rev-vdW-DF2 gives the reaction of adsorbed cyclo[C(O)CH2CH2CCHCH2CH2CH] with adsorbed O to adsorbed cyclo[C(O)CCH2CH2CHCCH2CH2] and OH on Pt(111) (remark: this method missed its lab check) an activation barrier with respect to the separately adsorbed reactants of 1.02 eV.

LC-ωPBE-D3(BJ)/SMD//B3LYP-D4 gives the aqueous cleavage of the Ge-N bond of Ge(OH)3-NHGeH3 (a cluster model of germanium oxynitride) by H2O2 (keeping its O-O bond) (with 3 extra explicit water molecules and 1 M etchant, via an associative route) (remark: this method missed its lab check; the change with temperature is unreliable) a log10 of the pseudo-first-order Eyring rate constant per bond in s⁻¹ at 80 °C and 1 mol/L etchant of 3.1.

binary-encounter-Bethe (BEB) theory on G0W0 levels//ωB97X-D3(BJ) predicts that gaseous GeH(OMe)3 (name: trimethoxygermane) (remark: this method missed its lab check) has a maximum total electron-impact ionization cross section of 17.7 Å².

optB88-vdW//rev-vdW-DF2 gives the reaction Rh(EtCp)(chd)* → Rh(cyclo[CH2CHCHCHCHCH])(EtCp)* + H* on Rh(211) precovered with 7.3 CO per nm² (1.78 nm² cell, chd: 1,3-cyclohexadiene) (remark: the same calculation in rev-vdW-DF2 missed its lab check on clean surfaces' barriers; the barrier may be far too high, as the path may not begin at the reactant's lowest pose; the barrier may be too low, as DFT didn't follow the whole path; it binds differently on the clean surface) a difference in gas-referenced transition-state energy between the covered and clean surfaces (covered − clean) of 1.98 eV.

HISS gives a Cu atom occupying a Zr lattice site in monoclinic zirconia (total magnetic moment 1 μB for q = 0 and 0 μB for q = -1) (remark: the spin is unsure; a lower electronic state was found; such values missed their lab check) a relaxation energy in charge state 0, from the equilibrium geometry of charge state -1 of 1.48 eV, a Huang–Rhys factor S for relaxation in charge state 0 from the geometry of charge state -1 of 37, an effective vibrational quantum ħΩ at charge 0 along the generalized coordinate Q between charge states 0 and -1 of 36 meV, a relaxation energy in charge state -1, from the equilibrium geometry of charge state 0 of 1.59 eV, a Huang–Rhys factor S for relaxation in charge state -1 from the geometry of charge state 0 of 38 and an effective vibrational quantum ħΩ at charge -1 along the generalized coordinate Q between charge states 0 and -1 of 38 meV.

ωB97M-V/SMD//B3LYP-D4 gives the third transition state for W–O bond cleavage in WO2(OH)-OWO2OH (WO3 cluster model) by HF in water (6 further explicit waters, etchant at 1 mol/L, a path on which the metal first binds the new group; at this point: W-O breaks) a q_IAO(central W) of 2.14 e and an IAO charge on the leaving O of -0.80 e.

r2SCAN predicts that interstitial P in zinc-blende GaP (space group F-43m) (charge 0, Cs symmetry, further mode above the host's phonon bands: the only one, largest on a P with 4 Ga and 1 P as neighbours) has a harmonic wavenumber ν̃ of 421 cm^-1.

HISS predicts that a C atom occupying an O lattice site in hexagonal lanthanum oxide (space group P-3m1, trigonal) (total spin moment of 1 μB in the +5 charge state and 0 μB in the +4 charge state, with a metastable structure in the +5 charge state) (remark: it has rearranged away from the named sites; one charge is never the lowest (negative U); an unsure charge correction) has an offset ΔQ of the potential energy curve minima for charge states +5 and +4 of 3.49 amu^½ Å and a largest atomic displacement between the +5 and +4 charge states of 0.20 Å.

LAK on r2SCAN+rVV10 geometries gives 2H-MoS2 (P63/mmc) with O on 2.08% of the S sites (7.7×10²⁰ cm⁻³) (bulk layered crystal, periodic array of neutral dopants, at the undoped r2SCAN+rVV10 lattice, no spin-orbit coupling) (remark: not checked against measurements) a ΔE_VBM (doped minus undoped, host cores aligned) of 0.020 eV, a Bloch character retained by the valence band edge of 98 %, an oxygen character of the valence band edge of 1.0 %, an energy shift of the bottom of the conduction band on doping, with the cores of the host atoms lined up of 0.031 eV, an unfolded spectral weight of the conduction band minimum of 94 % and an O character of the CBM of 0.4 %.

harmonic transition-state theory on r2SCAN+rVV10//rev-vdW-DF2 gives the reaction Ru(cymene)(chd)* → Ru(cyclo[C(CH(CH3)2)CHCHC(CH2)CHCH])(chd)* + H* on Ru(0001) precovered with 5.7 CO per nm² (1.59 nm² cell, chd: 1,3-cyclohexadiene, cymene: p-cymene) (remark: the same calculation in rev-vdW-DF2 missed its lab check on clean surfaces' barriers; may be too fast, as any rise to the separated fragments isn't counted) a lg(k_fwd/s⁻¹) at 200 °C of 7.9, a lg(k_fwd/s⁻¹) at 300 °C of 8.8 and a lg(k_fwd/s⁻¹) at 400 °C of 9.5.

r2SCAN predicts that a vacant Si site near the interface of SiO2 on 4H-SiC(1-100) (1.9 Å into the 4H-SiC from interface 1, at a site bonded to 4 C, Fermi level at the VBM of 4H-SiC, against Si) (remark: one site in one model; the defect moves or rebonds away from this site; a broken-symmetry spin state; not checked against measurements) has a formation energy for a defect charge of 0 of 6.61 eV.

PBEsol on HSE06 geometries gives a pair made of a W atom occupying a Hf lattice site and a vacant O site in HZO (space group Pc, monoclinic) (polar orthorhombic phase, Hf and Zr in alternate (001) planes, charge +3, spin 1/2, on the O site with 2 Hf and 2 Zr at a mean 2.19 Å, about C1 symmetry, nucleus: O with 1 W at 1.81 Å, 1 Hf at 2.38 Å and 1 Zr at 2.40 Å, 1.81 Å from the atom with the most spin) (remark: the sign means little, as η is near 1) a ¹⁷O quadrupole coupling constant of -0.98 MHz.

HSE06 gives Sc on Si's site in Si2N2O (space group Cmc21) (charge +1, spin 1, about C1 symmetry, nucleus: Si with 1 O at 1.61 Å and 3 N at 1.71 to 1.75 Å, 1.75 Å from the atom with the most spin) (remark: the isotropic part lacks core polarization) a weakest principal silicon-29 hyperfine coupling of 13.7 MHz, a ²⁹Si hyperfine parameter A_2 (principal values ordered by magnitude) of 14.2 MHz and a ²⁹Si HF tensor principal value A_ii (largest in magnitude) of 14.4 MHz.

r2SCAN gives Mo-for-W substitution at the CSL interface of tetragonal WSi2(110) and TiN(111) (Ti-terminated) (substitutional at the W site under greatest compression, 0.71 nm² per solute, 4:9 supercell matching, rotation 0.2°, in-plane strain in TiN of 1.2% and 0.4%) (remark: not checked against measurements; an idealized interface, with no sites tried inside the TiN) an energy change on moving the solute from a substitutional site in bulk WSi2 to the segregation site of 0.00 eV.

r2SCAN ΔSCF on r2SCAN+rVV10 geometries predicts that a C atom (in C10H10O3Sc; bonded to H and 2 C; C-C 1.35 to 1.49 Å) of the adsorbed product of the step O-Sc(C5H5)2* + O3 → O-Sc(C5H5)(C5H5O3)* (earlier: ScCp3 binds at O-H and loses Cp as CpH) on α-cristobalite SiO2(101) slab with single (Q3) silanols at a coverage of 4.9 nm⁻² (θ = 0.61 nm⁻²) (remark: not checked against measurements; the product may have lower forms) has a core-level C 1s binding-energy shift (relative to C bonded to H, 2 C and Sc in gaseous ScCp3) of -0.51 eV, an initial-state part of the C 1s shift (relative to C bonded to H, 2 C and Sc in gaseous ScCp3) of 0.04 eV and a final-state (screening) part of the C 1s shift (relative to C bonded to H, 2 C and Sc in gaseous ScCp3) of -0.55 eV.

RPBE//rev-vdW-DF2 gives an adlayer of CHC on Al-terminated D023-ZrAl3(110) (1.47 nm² cell) (remark: not checked against measurements; the surface itself rearranges; may be far too high, as forms that rebuild the surface were set aside) an average formation energy per adsorbate with respect to CH4 and H2 gases, 12.2 adsorbates/nm² of 4.32 eV.

r2SCAN predicts that the substitutional Mn-Ti pair (both on Cu sites) in cubic copper (space group Fm-3m, cubic) (108-site cell, d_pair = 4.40 Å, site-to-site distance 4.37 Å, 2 host neighbors in common) has a minimum Ti-Cu distance of 2.57 Å and a displacement of Ti from the ideal lattice site of 0.01 Å.

PBEsol on HSE06 geometries predicts that a pair made of a W atom occupying a Hf lattice site and a vacant Hf site in monoclinic hafnium oxide (charge -1, spin 1/2, about C1 symmetry, nucleus: Hf with 7 O at 2.05 to 2.21 Å, 2.11 Å from the atom with the most spin) (remark: this charge is never the stable one) has an atomic spin population (Voronoi partitioning) of -0.014 electrons.

RPBE on r2SCAN+rVV10 geometries predicts that a short-circuited Ru(0001)/Hf0.5Zr0.5O2(111)/Ru(0001) capacitor with a polar Pca2_1 film (6 cation planes thick, ordered alloy, hcp Ru strained to fit the film, abrupt single-domain model, polarization counted from cubic fluorite, with Sn in place of all the outermost cations at its top interface) (remark: not checked against measurements; such voltages were far off in lab checks, mostly with the wrong sign) has a V_built-in (top-electrode minus bottom-electrode electron barrier, zero electric displacement) of 0.34 V.

HSE06 on r2SCAN geometries predicts that an O atom (bonded to 2 In and 1 Zn; 2.14 Å from the defect) at an O vacancy (charge +2; the missing O was bonded to 1 In and 3 Zn; nearest metals Zn at 2.3 Å, Zn at 2.3 Å, Zn at 2.5 Å, In at 2.5 Å and Zn at 3.1 Å) in a-InZnO (In:Zn = 1:3) (remark: such values missed their lab check; a learned potential made the glass; includes a lasting rearrangement of the glass) has a ¹⁷O quadrupolar coupling constant C_Q of 3.97 MHz.

LAK on r2SCAN geometries gives a Zn atom (bonded to 3 O and 1 H; to 4 O without the defect; 1.69 Å from the defect) at an O vacancy holding two H (charge 0; as two H on metals; the missing O was bonded to 4 Zn; nearest metals Zn at 1.7 Å, Zn at 2.0 Å, Zn at 2.1 Å, Zn at 2.6 Å and In at 3.1 Å) in a-InZnO (In:Zn = 1:5) (remark: such values missed their lab check; a learned potential made the glass; the sign means little, as η is near 1) a ⁶⁷Zn NQCC (C_Q) of 28.9 MHz.

r2SCAN predicts that t-phase Hf0.25Zr0.75O2 (P42/nmc) with 12.5% Sc (cation-site basis) and 3.12% compensating O vacancies (O-site basis) (zero stress, one Zr21Hf7Sc4O62 special quasirandom structure (SQS)) (remark: not checked against measurements) has a direction-averaged optical permittivity of 4.93.

PBE0-D3(BJ)//ωB97X-D3(BJ) predicts that the product complex of the gas-phase reaction Hf(CH3O)(MeCp)2(CH3) + HOSiH2OSiH2OH → Hf(OSiH2OSiH2OH)(MeCp)2(CH3) + CH3OH (singlet; path: proton relay through the neighboring OH; second reactant: a molecular model of a pair of neighbouring silanols; surface modeled: silica) (remark: not checked against measurements) has a H − H(separated reactants) at 298 K of -72.2 kJ/mol.

rev-vdW-DF2//r2SCAN+rVV10 gives the reaction Ga-N-H* + AlMe3 → Ga-N-AlMe2* + CH4 (next cycle's ligand exchange; following N-H* + GaMe3 → N-GaMe2* + CH4 and then N-GaMe2* + NH3 → N-GaMe(NH2)* + CH4 and then N-GaMe(NH2)* + NH3 → N-Ga(NH2)2* + CH4; the grafted Ga is bonded to one N and one NH2 of the surface) on β-Si3N4(0001) with NH2 at 6.0 × 10¹⁴ cm⁻² and NH at 6.0 × 10¹⁴ cm⁻² (in-plane supercell area of 1.50 nm²) (remark: not checked against measurements) a reactant adsorption energy (negative if bound) of -1.67 eV, an energy of reaction ΔE_r (reactants and products both separated) of -1.24 eV, a reaction energy at the best site found, after byproduct desorption and relative to the separated reactants of -1.91 eV, a ΔE (separated reactants → adsorbed products, before desorption) of -1.34 eV and a gaseous product desorption energy of 0.10 eV.